Simulation summary

PBEsol run on a-HfO2 terminated by OH at an areal density of 6.7 nm⁻², band of the O-H stretch of weakly hydrogen-bonded OH bonded to two Hf (the higher in wavenumber of 2 such; 2 modes per cell) at the reacting site before the step O-H* + O-HfCl3* → (O)2HfCl2* + HCl (earlier: HfCl4 binds at O-H and loses Cl as HCl), cell area 1.2 nm² (remark: one small patch, and a learned potential made the glass) finished: average length of the stretching bonds = 0.976 Å
rev-vdW-DF2 run on α-cristobalite SiO2(101) with 4.9 single silanols per nm², band of the C-C stretch of CH3 bonded to C (the 3rd highest in wavenumber of 3 such; 2 modes per cell) at the reacting site after the step O-H* + Mo(NtBu)2(NMe2)2 → O-Mo(NtBu)2(NMe2)* + HNMe2, 1.6 nm² cell (remark: the product may have lower forms) finished: average length of the stretching bonds = 1.538 Å
PBEsol run on a-InGaZnO4 terminated by OH at an areal density of 6.9 nm⁻², band of the Ga-O stretch of OH bonded to Ga (one mode per cell) at the reacting site after the step O-Si(SiCl3)Cl2* + H2O → O-Si(SiCl3)Cl(OH)* + HCl (earlier: Si2Cl6 binds at O-H and loses Cl as HCl; SiCl3 = trichlorosilyl), cell area 1.2 nm² (remark: one small patch, and a learned potential made the glass; another conformer than in r2SCAN+rVV10; the product may have lower forms) finished: average length of the stretching bonds = 1.849 Å
PBEsol run on Si(100)-(2×1):H,OH (one of each per dimer, OH at the same end of every dimer in a row), band of the Si-O stretch of OH bonded to Si (3 modes per cell) at the reacting site before the step O-H* + HfCl4 → O-HfCl3* + HCl, cell area 1.2 nm² finished: average length of the stretching bonds = 1.677 Å
r2SCAN+rVV10 run on adsorbate-free β-Si3N4(0001) surface, band of the N-C stretch of CH3 bonded to N (mixed with the N-C stretch of CH2 bonded to C and N; the higher in wavenumber of 2 such; one mode per cell) at the reacting site after the step Hf(NEtMe)4 → Hf(NEtMe)3* + NEtMe*, cell area 1.5 nm² (remark: the product may have lower forms) finished: average length of the stretching bonds = 1.455 Å, interatomic force constant along the bond axis, from the Cartesian Hessian = 20.1 eV/Å², proportion of the band due to the named motion = 26 %
PBEsol run on (2×2)-O/Ru(0001), 0.25 ML in hcp hollow sites, band of the symmetric Ru-O stretch of O bonded to three Ru (4 modes per cell), cell area 1.0 nm² finished: average length of the stretching bonds = 1.995 Å
r2SCAN+rVV10 run on α-Al2O3(0001) (hydroxylated, bridging OH: 15.3 nm⁻²), band of the Mo-O stretch of OH bonded to Mo (one mode per cell) at the reacting site after the step O-MoCl4* + H2O → O-MoCl3(OH)* + HCl (earlier: MoCl5 binds at O-H and loses Cl as HCl), cell area 1.4 nm² (remark: the product may have lower forms) finished: average length of the stretching bonds = 1.924 Å, interatomic force constant along the bond axis, from the Cartesian Hessian = 17.4 eV/Å²
rev-vdW-DF2 run on adsorbate-free Pt(111), band of the symmetric Pt-O stretch of O bonded to three Pt (mixed with the Pt-O stretch of O bonded to Pt and Ru; one mode per cell) at the reacting site after the step RuO4 → RuO3* + O*, cell area 1.1 nm² (remark: the product may have lower forms) finished: average length of the stretching bonds = 2.045 Å
r2SCAN+rVV10 run on AlN(10-10), with one OH on each top Al and one H on each top N, band of the Al-O stretch of OH bonded to Al (mixed with the bend of OH bonded to Al; 3 modes per cell) at the reacting site before the step O-H* + SiMe3(NMe2) → O-SiMe3* + HNMe2, 0.9 nm² cell finished: average length of the stretching bonds = 1.735 Å, interatomic force constant along the bond axis, from the Cartesian Hessian = 19.3 eV/Å², proportion of the band due to the named motion = 70 %